First-principles data

Bi2InSbTe6, Vac_Te^{0} (site 4 of 6) in a sheet, 20-atom cell, from the pure elements
functional: DFT-PBEsol
formation energy: 1.75 eV

HgMnO3 (Pm-3m)
functional: SevenNet-0 (machine-learned potential)
elastic constant C11: 94.63 GPa
elastic constant C12: 108.8 GPa
elastic constant C44: 35.62 GPa

NbSn2S4Se2 (Cm), sheet, 1 layer
functional: PBE+D3(BJ)
mean distance to the nearest neighbour: 2.530 Å
height between the outermost atoms: 3.253 Å
lattice constant a: 3.615 Å
lattice constant b: 19.54 Å

In4Al3GaO12 (#146)
functional: DFT-PBE
volume: 10.8 Å³/atom

B20 manganese monosilicide (001) surface, 8.9 Å film
functional: DFT-r2SCAN
magnetic moment: 1.02 μB/atom

Li2AgNbS4 (P-42m)
functional: DFT-PBE
remark: doubtful: the cell and its end members may not have kept one structure
energy of mixing from Li3NbS4 and Ag3NbS4 in the P-43m structure: -9.522 meV/atom

KNaTe (001) surface (#62), 4.6 Å film
functional: DFT (LDA)
remark: doubtful: it includes the strain energy of another functional's geometry
surface energy: 0.28 J/m2

CdBiS2Cl (Pnma), (001) surface, 6.3 Å film
functional: DFT-PBEsol
calculated band gap: 1.05 eV

CdHg2SeTe2 (11-20) surface (#156), 4.6 Å film
functional: r2SCAN+rVV10
calculated smallest direct gap: 1.764 eV

KH2PO3Te (#8), Ge_P, 1 in 4
functional: DFT-r2SCAN
lattice constant a: 6.679 Å
lattice constant b: 6.457 Å
lattice constant c: 6.563 Å
mean distance from the doped site to its 3 nearest neighbours: 1.797 Å
change in volume per atom: 2.105 %

iron monoantimonide (11-20) surface (#194), 6.0 Å film
functional: DFT-PBE
work function: 4.44 eV

CuAgZn4In2Se8 (Amm2)
functional: PBE+D3
formation energy: -0.59 eV/atom